We ran MACE-MPA-0 (machine-learned potential) on ScYN2 (P-6m2) (at 5 GPa) and found that its V/N is 14.9 A^3/atom.
We ran PBE on orthorhombic Co₂Fe₄Mn (Fmm2, No. 42) (under biaxial strain of +0.8% in the (001) plane) and found that its DOS near E_F (about ±0.2 eV) is 0.976 states/eV per atom, its spin polarisation near the Fermi level is -3.06 %, its maximum site-projected spin moment is 2.668 μ_B, its energy difference ΔE with respect to the unstrained lattice is 1.833 meV atom⁻¹ and its ⟨σ_∥⟩ (tension positive) is 2.951 GPa.